{"formula": "CaPd2GeSi", "sg": "P4/nmm", "case": "neutral Pd-on-Ca antisite, 30-atom cell", "xc": "DFT (r2SCAN)", "mean radial shift ⟨Δr⟩ of the defect's first neighbours (negative if inward) [angstrom]": -0.028, "maximum host-atom displacement [angstrom]": 0.281}